{"formula": "Pt5Se8", "sg": "F-43m", "case": "(3 1 1) surface plane", "xc": "r²SCAN", "surface formation energy [J m-2]": 0.59}
{"formula": "Ca16HfGe15O48", "sg": "P-1", "case": "(1 0 0) surface plane", "xc": "r²SCAN", "surface formation energy [J m-2]": 1.54}
{"formula": "NaMgAs", "sg": "P4/nmm", "case": "(001) surface", "xc": "r²SCAN+rVV10", "surface formation energy [J m-2]": 0.39}
{"formula": "CsCl-type LaMg", "case": "(1 0 0) surface plane", "xc": "r²SCAN", "surface formation energy [J m-2]": 0.89}
{"formula": "Zn3Mn9O16", "sg": "P-4m2", "case": "(0 0 1) surface plane", "xc": "r²SCAN", "remark": "may be polar", "surface formation energy [J m-2]": 1.09}
{"formula": "Ag4Sn3Se8", "sg": "R-3m", "case": "(10-11) surface", "xc": "r²SCAN+rVV10", "surface formation energy [J m-2]": 0.44}
{"formula": "stannite-type Cu2HgSnSe4", "case": "(1 1 2) surface plane", "xc": "r²SCAN+rVV10", "surface formation energy [J m-2]": 0.51}
{"formula": "Hf3Si", "sg": "P42/n", "case": "(1 2 0) surface plane", "xc": "r²SCAN", "surface formation energy [J m-2]": 2.06}